[r2SCAN molecular dynamics] tungsten (110) (clean starting surface, added chlorine coverage 1.2 nm⁻²), recoil ejection of WCl from the surface, WCl with its shared ligands kicked outward normal to the surface, its W bonded to 10 surface W atoms and its Cl atoms making 2 bonds to surface W, W 1.91 Å under the uppermost atom, 0.85 nm², 0 K, one run at 11.95 eV recoil: WCl restoring force (t = 16.49 fs) = 3.84 eV/Å, WCl restoring force (t = 34.4 fs) = 3.45 eV/Å, WCl restoring force (t = 53.82 fs) = 4.22 eV/Å, WCl restoring force (t = 74.73 fs) = 3.36 eV/Å, WCl restoring force (t = 100.56 fs) = 3.13 eV/Å, WCl restoring force (t = 135.76 fs) = 2.44 eV/Å